First-principles data

## TlHgO (C2/m)
Slack's formula on r²SCAN's elastic constants results
lattice thermal conductivity estimated with the Slack equation at room temperature: 0.4 W/m·K

## rhombohedral Mg3Al2Se6 (R3)
Boltzmann equation in r²SCAN+rVV10 results
relative coherence contribution to the lattice thermal conductivity at room temperature (BTE, r2SCAN): 2.26 %
lattice thermal conductivity anisotropy ratio κ_max/κ_min at room temperature (BTE, r2SCAN): 1.08
r2SCAN BTE phonon thermal conductivity κ_ph in the direction of poorest heat conduction at room temperature: 4.32 W/m·K
mean ratio of phonon line width to phonon frequency at room temperature (DFT-BTE, r2SCAN): 1.17 %
average κ_lat (r2SCAN+vdW, 300 K): 4.43 W/m·K

## monoclinic In2Se5 (C2/c)
r²SCAN, over all directions results
electron band mass: 0.45 m0

## hexagonal Fe3GaGe2 (P6/mmm), (11-21) slab
DFT (r2SCAN) results
work function: 4.45 eV

## β1-Cu3Al
isotropic Eliashberg theory in r²SCAN results
isotropic Migdal–Eliashberg critical temperature: 0.0 K

## monoclinic Er5Rh2O12 (C2/m)
DFT (r2SCAN) results
remark: 4f moments left out; the magnetic order is undecided
maximum magnetic moment on an individual atom: 0.70 μ_B
spontaneous magnetization: 0.15 T
energy of the lowest non-ferromagnetic order relative to the ferromagnetic state: 0.0 meV per magnetic atom

## orthorhombic CaTa2O6 (calcium metatantalate) (Pnma)
DD-r²SCANH with spin-orbit coupling results
DD-r2SCANH minimum direct gap minus fundamental gap: 0.00 eV

## Zr5N2 (C2/c), (112) surface
DFT (r2SCAN) results
surface energy γ: 1.87 J/m2